Computed values

compound  system  theory  remark  core-level C 1s binding-energy shift (relative to C bonded to H and 2 N in gaseous triazole, 1.32 and 1.34 Å from its heavy neighbours) [eV]
hydroxylated α-Al2O3(0001) termination with 15.3 μ-OH/nm²  C atom (in a molecule with no bond to the surface; bonded to H and 2 N; C-N 1.33 to 1.34 Å) of intact adsorbed 1,2,4-triazole, coverage 0.73 per nm²  PBEsol ΔSCF on r²SCAN+rVV10 geometries  not checked against measurements  -1.52